DFT results

Task: estimate the r2SCAN meta-GGA result for Ni at the [1-10]-tilt Σ11 (113) symmetric grain boundary in fcc Rh (segregant areal density 1.19 nm^-2) (remark: this method missed its lab check).
Answer: most negative segregation energy among the sites, from the most stable site in bulk Rh (negative = attractive) -0.08 eV